At the Boltzmann equation in PET-MAD (on a structure that the potential relaxed and DFT didn't) level, AcNbO4 [I41/a] (temperature: 600) shows a mean LTC at 600 K (phonon Boltzmann equation, machine-learned force field) of 2.00 W m-1 K-1, a largest eigenvalue of the κl tensor at 600 K (MLIP + BTE) of 2.00 W m-1 K-1, a smallest eigenvalue of κ_lat (ML potential, phonon BTE, T = 600 K) of 2.00 W m-1 K-1, a lattice thermal conductivity anisotropy ratio κ_max/κ_min at 600 K (BTE, machine-learned potential) of 1.00, an average isotopically pure lattice thermal conductivity at 600 K (BTE, machine-learning potential) of 2.00 W m-1 K-1 and a mode-averaged relative phonon linewidth ⟨Γ/ω⟩ (MLFF + BTE, 600 K) of 5.2 %. According to Boltzmann equation in PET-MAD, on a structure that the potential relaxed and DFT didn't, xenotime YPO4 [I41/amd] (temperature: 600) has a mean LTC at 600 K (phonon Boltzmann equation, machine-learned force field) of 7.88 W m-1 K-1, a largest eigenvalue of the κl tensor at 600 K (MLIP + BTE) of 11.59 W m-1 K-1, a smallest eigenvalue of κ_lat (ML potential, phonon BTE, T = 600 K) of 6.02 W m-1 K-1, a lattice thermal conductivity anisotropy ratio κ_max/κ_min at 600 K (BTE, machine-learned potential) of 1.92, an average isotopically pure lattice thermal conductivity at 600 K (BTE, machine-learning potential) of 7.89 W m-1 K-1 and a mode-averaged relative phonon linewidth ⟨Γ/ω⟩ (MLFF + BTE, 600 K) of 2.2 %.